formula	symmetry	case	method	distance between the Rh-Rh neighbours that the load stretches most (at 12.5% tensile strain) [Å]	distance between the Rh-Rh neighbours that the load stretches most (at 15% tensile strain) [Å]	distance between the Rh-Rh neighbours that the load stretches most (at 17.5% tensile strain) [Å]	distance between the Rh-Rh neighbours that the load stretches most (at 20% tensile strain) [Å]	distance between the Rh-Rh neighbours that the load stretches most (at 22.5% tensile strain) [Å]	distance between the Rh-Rh neighbours that the load stretches most (at 25% tensile strain) [Å]
cubic RhAl	Pm-3m, cubic	stretched along [100], otherwise unconstrained	DFT-r2SCAN	3.349	3.423	3.497	3.572	3.646	3.721